First-principles data

We ran r2SCAN on HSE06 geometries on Fe on Si's site in diamond cubic Si [Fd-3m] (charge +1, spin 3/2, about Cs symmetry, nucleus: Si with 3 Si at 2.33 to 2.37 Å and 1 Fe at 2.36 Å, 2.36 Å from the atom with the most spin) (remark: not fully relaxed; another electronic state than HSE06's; may be spin-contaminated; sensitive to the k-mesh) and found that its local spin population from Voronoi analysis is 0.100 electrons.

When a shorted capacitor of wurtzite Ga0.67Sc0.33N (0001) between N-ended TiN(111) electrodes (8 cation planes thick, ordered alloy with zigzag chains of the rarer cation, rock-salt TiN strained to fit the film, abrupt single-domain model) is calculated with RPBE on r2SCAN+rVV10 geometries (remark: not checked against measurements), the electric field in the film perpendicular to the interfaces (positive in the polarisation direction) is -3.1 MV/cm.

When an adlayer of atomic B on Ir(211) (1.09 nm² cell) is calculated with rev-vdW-DF2, the average formation energy per adsorbed species at 0.9 per square nanometre, relative to BH$_3$ and H$_2$ in the gas phase is -2.22 eV, the average formation energy per adsorbed species at 3.7 per square nanometre, relative to BH$_3$ and H$_2$ in the gas phase is -2.02 eV, the average formation energy per adsorbed species at 5.5 per square nanometre, relative to BH$_3$ and H$_2$ in the gas phase is -1.74 eV and the average formation energy per adsorbed species at 23.8 per square nanometre, relative to BH$_3$ and H$_2$ in the gas phase is -1.25 eV.

We ran r2SCAN+rVV10//rev-vdW-DF2 on CH$_3$CH(CH$_3$)NC(CH$_3$)NC(CH$_2$)CH$_3$ adsorbed on Al-terminated theta-CuAl$_2$(001) (remark: the same calculation in rev-vdW-DF2 missed its lab check) and found that its formation energy w.r.t. CH$_4$(g) + NH$_3$(g) + H$_2$(g) is 6.42 eV.

We ran DFT (LDA) on wurtzite Al0.75Sc0.25N with In on 12.5% of the cation sites (stress-free, one quasi-random Al30Sc12In6N48 cell) and found that its κ$_⊥$ (static, perpendicular to c, fixed strain) is 9.82 and its ε$_∥$(0) for E ∥ c at fixed strain is 12.66.

We ran PBEsol on r2SCAN+rVV10 geometries on a free-standing (101) slab of nonpolar orthorhombic (Pbcn) ZrO$_2$ with 8 cation layers (indexed on a 5.0 × 5.6 × 5.2 Å cell, with 3 H2O taken up on each face per 41 Å² cell) (remark: the same calculation in r2SCAN+rVV10 missed its lab check; the Pbcn crystal isn't quite a minimum; rough, as the bare film leaves this phase) and found that its reaction energy per H$_2$O taken up by the bare film (negative if exothermic) is -0.989 eV.

We ran ωB97X-D3(BJ) on gaseous GeH2I2⁻ (doublet, anion of: diiodogermane) and found that its zero point energy (ZPE) is 0.423 eV, its lowest vibrational frequency in the harmonic approximation is 59 cm-1 and its highest normal-mode frequency (harmonic) is 2065 cm-1.

We ran DFT-r2SCAN on an O atom (bonded to 3 In and 1 Zn; 2.21 Å from the defect) at an O vacancy (charge +2; the missing O was bonded to 3 In and 1 Ga; nearest metals Ga at 2.1 Å, In at 2.4 Å, In at 2.4 Å, In at 2.6 Å and In at 3.1 Å) in low-density amorphous structure of InGaZnO$_4$ at 5.53 grams per cubic centimetre (remark: not checked against measurements; a learned potential made the glass; without the cell's charged background, about 0.2 eV higher per unit of positive charge; with the core hole its sign may differ) and found that its initial-state O 1s core-level binding energy shift relative to the O average in the defect-free film is 0.61 eV and its O 1s binding energy shift without final-state effects, relative to the same atom in the absence of the defect is 0.84 eV.

When the Mg + Zn system (two neutral atoms in free space) (lowest electronic state found, relative to the separate atoms) is calculated with scalar-relativistic r2SCAN (remark: not checked against measurements), the E$_{int}$ at R = 0.5 Å is 716.5 eV, the E$_{int}$ at R = 0.6 Å is 415.9 eV, the E$_{int}$ at R = 0.7 Å is 254.2 eV, the E$_{int}$ at R = 0.8 Å is 153.2 eV, the E$_{int}$ at R = 0.9 Å is 92.96 eV and the E$_{int}$ at R = 1 Å is 58.26 eV.

We ran DFT (LDA) on anatase TiO2 with 2 Sc for Ti and 2 Sb for Ti in 8 formula units (lowest arrangement found, stress-free, space group P2221, the ideal anatase cell's axes a ≤ b, single domain at 0 K and fixed strain) (remark: the same calculation in r2SCAN+rVV10 missed its lab check) and found that its orientationally averaged static dielectric constant is 18.3, its zero-frequency relative permittivity along a is 19.0, its static κ along the b axis is 19.0 and its static permittivity parallel to the c axis is 17.0.

We ran LC-ωPBE-D3(BJ)/SMD//B3LYP-D4 on the cleavage of the Nb–O bond by aqueous OH⁻ in the NbO(OH)2-ONbO(OH)2 cluster model of Nb2O5 (3 further explicit waters, etchant at 1 mol/L, hydrolysis) (remark: this method missed its lab check; the change with temperature is unreliable; the metal has fewer neighbors than in many solids, so may react far more easily than its film; the metal may hold too few waters; ωB97M-V's barriers on metals are below measured ones; forms with a further bridge, which can be much lower, were left out) and found that its decadic logarithm of the Eyring–Polanyi rate per bond in s⁻¹ at 80 °C with etchant at 1 mol dm⁻³ is 3.7.

When the gas-phase dissociation HfCpH → HfCp + H is calculated with ωB97M-V//ωB97X-D3(BJ) (remark: not checked against measurements; a ground state's spin is unsure; spin-contaminated; a structure keeps a stray imaginary mode), the dissociation energy at 0 K is 3.10 eV.